[PET-OMAD-S (machine-learned potential)] monoclinic CuGe2P3 (space group Cc, monoclinic), neutral Ge-on-P antisite (Ge_P) (site 2 of 3), 36-atom simulation cell, with respect to the elemental phases: formation enthalpy = 0.45 eV
[PBEsol] orthorhombic Sc5Ga2Sn (space group Fmmm, orthorhombic), neutral Sc-on-Ga antisite (Sc_Ga), 32-atom simulation cell, with respect to the elemental phases: formation enthalpy = 2.70 eV
[r2SCAN] LiSrBi (space group Pnma), neutral Bi-on-Sr antisite, 24-atom cell, from the pure elements: formation enthalpy = 2.95 eV
[LDA] cubic TiIrAl3 (space group Pm-3m, cubic), neutral interstitial H (H_i), 30-atom simulation cell, with respect to the elemental phases (remark: doubtful: it includes the strain energy of another functional's geometry): formation enthalpy = 0.56 eV